First-principles data

compound, space group, system, functional, remark, ⁶⁷Zn Fermi contact parameter a [MHz], ⁶⁷Zn dipolar hyperfine coupling T (A∥ = a_iso + 2T) [MHz]
ZnO, -, "lithium–vacancy defect pair (Li_Zn–V_Zn), charge -1, spin 1, about C1 symmetry, nucleus: Zn with 4 O at 1.95 to 1.97 Å, 1.97 Å from the atom with the most spin, the lower in isotropic coupling's size of 2 such", DD-PBE0 on HSE06 geometries, the isotropic part lacks core polarization, -10.2, 1.10
monoclinic InGaZnO₄, No. 10, "tungsten–vacancy defect pair (W_In–V_Zn), Ga and Zn ordered in rows, charge 0, spin 1/2, on the In site with 6 O at a mean 2.19 Å, about C1 symmetry, nucleus: Zn with 5 O at 1.96 to 2.18 Å, 3.19 Å from the atom with the most spin", HSE06, "sensitive to the k-mesh; rough, as it's sensitive to the k-mesh; the isotropic part lacks core polarization", 22.8, 0.30
rutile SnO₂, -, "niobium–zinc defect pair (Nb_Sn–Zn_Sn), charge 0, spin 1/2, about Cs symmetry, nucleus: Zn with 5 O at 2.00 to 2.27 Å, part of the defect, 2.27 Å from the atom with the most spin", r2SCAN on HSE06 geometries, the isotropic part lacks core polarization, -5.93, -0.18
BN, F-43m, "Zn on B's site, charge 0, spin 1/2, about C3v symmetry, nucleus: Zn with 4 N at 1.80 to 1.86 Å, part of the defect, 1.86 Å from the atom with the most spin", DD-PBE0 on HSE06 geometries, the isotropic part lacks core polarization, -47.0, 17.9